Simulation summary

## bare (101) surface of anatase TiO2, Mg atom (bonded to 2 C, and to 2 O of the surface) of intact adsorbed MgCp2, coverage 0.86 per nm²
HSE06 ΔSCF on r²SCAN+rVV10 geometries results
remark: not checked against measurements; partly dissociated, with a bond stretched by over 18%
core-level shift ΔEB of Mg 2p3/2 referenced to Mg bonded to 10 C in isolated Cp2Mg molecules: -0.84 eV

## unpassivated germanium (100) in the p(2×2) tilted-dimer structure, Mg atom (bonded to 7 C, and to Ge of the surface) of intact adsorbed MgCp2, coverage 0.78 per nm²
HSE06 ΔSCF on r²SCAN+rVV10 geometries results
remark: not checked against measurements; partly dissociated, with a bond stretched by over 18%
core-level shift ΔEB of Mg 2p3/2 referenced to Mg bonded to 10 C in isolated Cp2Mg molecules: -1.37 eV